When unstrained MnO (Fm-3m) is measured, the ordered moment is 4.79 μB (for Mn). r²SCAN gives MnO (manganese(II) oxide) (Cmc2_1) (under biaxial strain of -3% in the (001) plane, other dimensions fixed) a highest zone-centre vibration of the computed cell of 549.2 cm⁻¹, a largest spin moment on one atom of 3.981 μB, an energy relative to the unstrained cell of 17.97 meV/atom and a mean in-plane stress, positive in tension of -7.806 GPa.
HSE06 gives TeS2 (tellurium disulfide) (C2) (at 2 GPa) a computed smallest direct gap of 1.870 eV.
PBEsol predicts that B19 RhMo has a transverse speed of sound in a polycrystal of 3.613 km/s and an elastic Debye temperature of 494.2 K.
MACE-MPA-0 (machine-learned potential) predicts that Sc3Gd3TeO12 (R3) has a formation energy of -3.19 eV/atom.
PBEsol gives GaIrZrMg (F-43m) a bulk modulus of 152 GPa.
HISS predicts that Pb2Sc3 (R-3m) has a computed band gap of 0.00 eV.
HSE06 gives Ni4LaSc (F-43m) (remark: doubtful: it includes the strain energy of another functional's geometry) a formation energy of -0.29 eV/atom.
HSE06 gives MnZnGe (I4/mmm) a net magnetic moment of 1.26 μB/atom.